Calculated properties

formula	symmetry	system	method	remark	result
interstitial H in the Ru(10-10) subsurface	-	H adlayer at 14.4 at./nm² (10 at./cell), most weakly held atom buried at its energetically preferred site no more than 2.15 Å down, rest of the layer still on the surface	r2SCAN+rVV10 on rescaled rev-vdW-DF2 geometries	the same calculation in rev-vdW-DF2 missed its lab check on pure metals	energy relative to H on the surface 0.83 eV
gaseous HfCl3(O2CH)	-	name: trichloro(formato)hafnium	binary-encounter-Bethe (BEB) theory on G0W0 levels//ωB97X-D3(BJ)	not checked against measurements	total electron-impact ionization cross section at 12 eV 0.0409 Å²; total electron-impact ionization cross section at 15 eV 2.05 Å²; total electron-impact ionization cross section at 20 eV 6.22 Å²; total electron-impact ionization cross section at 30 eV 12.1 Å²; total electron-impact ionization cross section at 50 eV 17.1 Å²; total electron-impact ionization cross section at 70 eV 18.3 Å²
wurtzite gallium mononitride	-	Sc-on-Ga substitution neighboring a N interstitial, charge +2, Cs symmetry, local vibrational mode: the 3rd highest of 3, in a phonon gap	RPBE at r2SCAN's lattice	its lab check passed, but had no case like this	harmonic wavenumber 389 cm-1
vapor-phase conversion of NbI5 and SiH3 into NbI4 and SiH3I by an abstraction mechanism	-	-	ωB97X-D3(BJ)	-	reaction entropy at 298 K and 1 bar 4.6 J/(mol K)
Co(CH2CHCH2)(CO)3(ads) → Co(CH2CHCH2)(CO)2(ads) + CO(ads) on the Si-terminated (111) surface of CoSi2 at a CH2CHCH2 precoverage of 6.1 nm⁻²	-	in-plane cell area 1.49 nm²	harmonic transition-state theory on r2SCAN+rVV10//rev-vdW-DF2	the same calculation in rev-vdW-DF2 missed its lab check on clean surfaces' barriers; the surface itself rearranges; a lower path may have been missed; may be too fast, as any rise to the separated fragments isn't counted	log10 of the forward rate constant in s⁻¹ (200 °C) -2.2; log10 of the forward rate constant in s⁻¹ (300 °C) 0.7; log10 of the forward rate constant in s⁻¹ (400 °C) 2.8; log10 of the reaction probability per collision from the gas (300 °C, if the layer doesn't block it) -10.8
reconstructed C54 TiSi2(001) slab with 11.5 O per nm² adsorbed	-	surface area of 1.57 nm² per cell	r2SCAN+rVV10	a rebuilt layer, which a real surface needn't reach; r2SCAN+rVV10's magnetism here may be an artefact	number of broken back bonds in the cell 47
ZnInGaO4	R3m	W on Zn's site, ordered model, charge +4, no free-carrier scattering, averaged over directions	HSE06 (partly with r2SCAN force constants) + T-matrix and Boltzmann transport	the same calculation in r2SCAN missed its lab check on dopants that give free carriers; the defect's scattering is probably a little low; the real, disordered material conducts heat much less well	threshold defect concentration (lowering the lattice thermal conductivity at 300 K by 10%) 1.1e+19 cm⁻³; threshold defect concentration (lowering the lattice thermal conductivity at 300 K by 50%) 2.3e+20 cm⁻³
amorphous Ga-Zn-O with Ga:Zn = 1:1	-	O atom (of those within 4 Å) whose 1s level changes most at an O vacancy (charge 0)	LAK on r2SCAN geometries	such values missed their lab check; a learned potential made the glass; some sites include a lasting rearrangement of the glass	size of the quadrupole coupling C_Q of ¹⁷O (mean over the 4 sites where it's bonded to 3 Ga) 5.18 MHz; size of the quadrupole coupling C_Q of ¹⁷O (mean over the 6 sites where it's bonded to 1 Ga and 2 Zn) 4.72 MHz; size of the quadrupole coupling C_Q of ¹⁷O (mean over the 5 sites where it's bonded to 1 Ga and 3 Zn) 2.78 MHz
reaction Ni(EtCp)2* → Ni(cyclo[C(CHCH3)CHCHCHCH])(EtCp)* + H* on Ni/Si-terminated NiSi(111) precovered with 1.3 (EtCp) per nm²	-	in-plane cell area 1.54 nm²	harmonic transition-state theory on r2SCAN+rVV10//rev-vdW-DF2	the same calculation in rev-vdW-DF2 missed its lab check on clean surfaces' barriers; any barrier to entering the layer is left out	log10 of the reaction probability per collision from the gas (300 °C, if the layer doesn't block it) 0.0
fluorinated bixbyite Y2O3(111), with 3.1 bridging F per nm²	-	Mo atom (in ClMoO2; bonded to 2 O and Cl, and to O of the surface) of reacted MoO2Cl2 (split into ClMoO2 (on O and Y) and Cl (on Y)), coverage 0.52 per nm²	r2SCAN ΔSCF on r2SCAN+rVV10 geometries	not checked against measurements; other products may be lower; less sure, as electrons probably drifted into a level that the hole pulls down; less sure for a transition metal in a compound	core-level Mo 3d5/2 binding-energy shift (relative to Mo bonded to 2 O and 2 Cl in gaseous MoO2Cl2) -2.28 eV; final-state (screening) part of the Mo 3d5/2 shift (relative to Mo bonded to 2 O and 2 Cl in gaseous MoO2Cl2) -1.63 eV
amorphous SiO2 with 4.1 OH per nm²	-	band of the Si-O stretch of OH bonded to Si (mixed with the motion of the slab's own bonds; the lower in wavenumber of 2 such; one mode per cell) at the reacting site before the step O-H* + (O)2Hf(C5H5)(NMe2)* → (O)3Hf(C5H5)* + HNMe2 (earlier: HfCp(NMe2)3 binds at O-H and loses NMe2 as HNMe2, then the grafted group loses NMe2 as HNMe2 to another O-H), 1.5 nm² cell	r2SCAN+rVV10	one small patch, and a learned potential made the glass	mean length of the stretching bonds 1.625 Å; Cartesian force constant between the bond's two atoms (along the bond) 26.9 eV/Å²; share of the named motion in the band 67 %
amorphous multicomponent oxide with In, Ga and Zn cations in a mole ratio of 5:1:6	-	O atom (bonded to 2 In and 2 Zn; 3.21 Å from the defect) at an O vacancy (charge 0; the missing O was bonded to 3 In and 1 Zn; nearest metals Zn at 1.6 Å, In at 2.1 Å, In at 2.3 Å, In at 2.8 Å and In at 2.9 Å)	LAK on r2SCAN geometries	such values missed their lab check; a learned potential made the glass; the sign means little, as η is near 1	quadrupole coupling C_Q of ¹⁷O -2.37 MHz
gaseous 2,3-dimethyl-1,3-butadiene (dmbd)	-	C atom (bonded to 3 H and C; one of 2 alike), isolated molecule	CCSD(T) with a fixed core hole on r2SCAN+rVV10 geometries	-	core-level C 1s binding-energy shift (relative to C bonded to 4 H in gaseous CH4) -0.19 eV
dimerized Ge(100)-(2×1) slab with one Ge–SH and one Ge–H bond per dimer (all Ge–SH on the same side of the row)	-	gain peak (mostly the Ge-H stretch of GeH bonded to three Ge) in the infrared difference spectrum (after less before, reacting groups only, field normal to the surface, 20 cm-1 line width) of the step S-H* + MoO2Cl2 → S-MoO2Cl* + HCl, in-plane cell area of 1.3 nm²	r2SCAN+rVV10	the product may have lower forms	harmonic wavenumber 2079 cm-1
ferroelectric orthorhombic hafnium dioxide	-	N-on-O substitution neighboring a Sc-on-Hf substitution, charge +1, spin 1/2, on the O site with 3 Hf at a mean 2.10 Å, about C1 symmetry, nucleus: Hf with 7 O at 2.05 to 2.41 Å, 3.22 Å from the atom with the most spin	DFT-HSE06	the electron may be partly the host's own	net spin on the atom (in its Voronoi cell) 0.008 electrons; net p spin on the atom (in its PAW sphere) 0.001 electrons; net d spin on the atom (in its PAW sphere) 0.005 electrons
elementary step CH3C(O)2CC(O)O* + * → CH3C(O)O* + CC(O)O* on Rh(100)	-	-	harmonic transition-state theory on r2SCAN+rVV10//rev-vdW-DF2	the same calculation in rev-vdW-DF2 missed its lab check on barriers	log10 of the forward rate constant in s⁻¹ (200 °C) 5.4; log10 of the forward rate constant in s⁻¹ (300 °C) 6.9; log10 of the forward rate constant in s⁻¹ (400 °C) 7.9; log10 of the backward rate constant in s⁻¹ (300 °C, per site at unit coverages) -1.8
sapphire (aluminium oxide)	-	F-on-O substitution neighboring an O monovacancy, spin magnetic moments of 0 and 1 μB in charge states +3 and +2, respectively, metastable in charge state +3	DFT-HSE06	the pair isn't bound at some charges; such values missed their lab check	relaxation energy (charge +3, from the geometry of charge +2) 1.57 eV; Huang Rhys factor (charge +3, from the geometry of charge +2) 26; effective phonon energy (charge +3, along the +3/+2 configuration coordinate) 53 meV; relaxation energy (charge +2, from the geometry of charge +3) 1.58 eV; Huang Rhys factor (charge +2, from the geometry of charge +3) 26; effective phonon energy (charge +2, along the +3/+2 configuration coordinate) 54 meV
monoclinic ZrO2	P21/c	Y on Zr's site	DFT-HSE06	the host's gap may be too narrow; not checked against measurements	transition level above valence band (+1/-1) 0.91 eV; transition level below conduction band (+1/-1) 4.38 eV
one Nb_Si substitutional defect in the outermost atomic plane of the MnP-structured RhSi(011) surface with Si termination	-	cell edges b₀ < a₀ < c₀	rev-vdW-DF2	-	height of Nb above the clean surface's top atoms 0.50 Å; displacement of Nb from the lattice site 0.51 Å; distance from Nb to the nearest Rh 2.51 Å; distance from Nb to the nearest Si 2.78 Å; Bader charge of Nb 1.07 e; largest displacement of a host atom 0.13 Å
single Sb adatom on the Al(111) surface	-	-	r2SCAN+rVV10	-	distance to the nearest Al atom (at its lowest site) 2.69 Å; height above the clean surface's outermost atom (at its lowest site) 2.13 Å; magnitude of its Hirshfeld spin moment (at its lowest site) 0.00 μB; energy in the hcp hollow less that in the fcc hollow 0.134 eV
uncovered (0001) face of cobalt	-	F atom (bonded to Hf, and to Co of the surface; one of 2 alike) of intact adsorbed HfF4, surface coverage 1.19 nm⁻²	RPBE ΔSCF on r2SCAN+rVV10 geometries	not checked against measurements	core-level F 1s binding-energy shift (relative to F bonded to Hf in gaseous HfF4, after adding the adsorbate-free surface's work function) -3.56 eV
vanadium at the [1-10] tilt Σ11 (113) symmetric coincidence-site-lattice grain boundary in FCC Cu	-	energetically preferred site, 0.85 nm² of boundary area per solute atom	DFT-r2SCAN	-	shortest V-Cu distance from the solute 2.56 Å; Bader charge of the V solute 1.02 e; Hirshfeld magnetic moment of the V solute 2.17 μB; Voronoi volume of the V solute 12.7 Å³
amorphous In-Ga-O with In:Ga = 1:1	-	In atom (bonded to 5 O at 2.05 to 2.21 Å), defect-free, melt-quenched sample 5	r2SCAN with semicore states	such values missed their lab check, which had only other elements; a learned potential made the glass	quadrupole coupling C_Q of ¹¹⁵In 309 MHz
rutile germanium oxide	-	Au-on-Ge substitution, total spin moment of 1 μB in the 0 charge state and 2 μB in the -1 charge state	DD-r2SCAN	such values missed their lab check	emission width at 0 K (hole capture at charge -1) 0.66 eV
amorphous Ga-Zn oxide (Ga:Zn = 1:5)	-	O atom (bonded to 1 Ga and 3 Zn; 2.97 Å from the defect) at interstitial H (charge -1; as H on metal; nearest metals Zn at 1.6 Å, Zn at 1.7 Å, Zn at 2.4 Å, Zn at 2.4 Å and Zn at 3.0 Å)	HSE06 on r2SCAN geometries	such values missed their lab check; a learned potential made the glass; usually not the lowest form at this charge	quadrupole coupling C_Q of ¹⁷O -2.72 MHz
amorphous Ga-Zn-O with Ga:Zn = 5:1	-	O atom (bonded to 3 Ga; 3.11 Å from the defect) at an O vacancy (charge 0; the missing O was bonded to 3 Ga; nearest metals Ga at 1.5 Å, Ga at 1.6 Å, Ga at 2.2 Å, Ga at 3.1 Å and Zn at 3.5 Å)	DFT-r2SCAN	such values missed their lab check; a learned potential made the glass	quadrupole coupling C_Q of ¹⁷O 2.43 MHz; field-gradient asymmetry η 0.45
2H-aluminium nitride	-	B-on-Al substitution neighboring an Y-on-Al substitution, charge 0, Cs symmetry, local vibrational mode: the 2nd highest of 3	HSE06 at r2SCAN's lattice	may lie within the host's longitudinal optical band	harmonic wavenumber 965 cm-1
amorphous In-Ga-Zn oxide (In:Ga:Zn = 2:1:2)	-	In atom (bonded to 4 O and 1 H; to 5 O without the defect; 2.16 Å from the defect) at an O vacancy holding one H (charge +1; as H on metal; the missing O was bonded to 1 In, 1 Ga and 1 Zn; nearest metals Ga at 1.7 Å, In at 2.3 Å, Zn at 2.4 Å, In at 3.3 Å and Zn at 3.3 Å)	HSE06 on r2SCAN geometries	such values missed their lab check, which had only other elements; a learned potential made the glass	quadrupole coupling C_Q of ¹¹⁵In -294 MHz
Mg at the Σ5 (310)[001] symmetric tilt grain boundary in fcc Ir	-	with 1.07 solute atoms per square nanometre	DFT-r2SCAN	this method missed its lab check	segregation energy from its most stable site in bulk Ir (negative if bound) (most stable site) -0.62 eV
C-doped Pca2₁ ZrO2 with C substituting on 1.56% of the anion sublattice and compensating O vacancies on 1.56% of O sites	-	zero stress, Zr32CO62 supercell, homogeneous switching via Pbcm with O atoms crossing the cation planes	r2SCAN+rVV10	not checked against measurements	switching barrier 156.0 meV per formula unit; energy of the reversed state relative to the start, with the dopants left in place 0.1 meV per formula unit; spontaneous polarization (half the charge switched along c) 74.0 μC/cm²
SiH2I2* → SiHI2* + H* on δ-Ni2Si(100) (b < a < c), Ni-terminated, 5.7 Cl nm⁻² precoverage	-	in-plane cell area 1.05 nm²	RPBE//rev-vdW-DF2	-	reverse activation barrier from the separately adsorbed products 0.81 eV; energy of the transition state relative to the gas-phase reactant 0.24 eV; energy of the transition state less that on the clean surface, both relative to the gas 1.65 eV
gaseous Co(OOH)(CO)3	-	-	r2SCAN-D4//ωB97X-D3(BJ)	-	energy of the singlet relative to the triplet 3.6 kJ/mol